Computed values

Q: What does N12 give for a P atom occupying an O lattice site in AgBO2 (space group #122) (on 1 of 16 sublattice sites) (remark: doubtful: it includes the strain energy of another functional's geometry)?
A: The substitution energy E_sub is 3.37 eV.

Q: What does DFT (PBEsol) give for Au substituting for Zn in ZnPo (space group F-43m) (1 in 16)?
A: The substitution energy E_sub is 0.92 eV.

Task: estimate the HSE06 hybrid DFT result for a vanadium atom occupying a Nb lattice site in RhNb4Ti4 (space group #139) (on 1 of 12 sublattice sites).
Answer: substitution energy E_sub 0.05 eV

Task: estimate the r2SCAN meta-GGA result for an As atom occupying an Al lattice site in AlTa2C MAX phase (on 1 of 8 sublattice sites) (remark: doubtful).
Answer: substitution energy E_sub 1.09 eV

Task: estimate the DFT-LDA result for a Ni atom occupying a Co lattice site in Sn2Co (space group #140) (on 1 of 8 sublattice sites) (remark: doubtful: it includes the strain energy of another functional's geometry).
Answer: substitution energy E_sub -0.09 eV

Q: What does MACE-MPA-0 (machine-learned potential) give for an Ag atom occupying a Bi lattice site in USbBi (space group #129) (on 1 of 8 sublattice sites)?
A: The substitution energy E_sub is 0.48 eV.

Task: estimate the r²SCAN+rVV10 result for a N atom occupying a F lattice site in Pb3Sr5F (space group #69) (on 1 of 4 sublattice sites).
Answer: substitution energy E_sub 6.12 eV

Task: estimate the BEEF-vdW result for an In atom occupying a Cd lattice site (site 2 of 3) in ZnCd3Se2Te2 (space group #6) (on 1 of 12 sublattice sites).
Answer: substitution energy E_sub 0.75 eV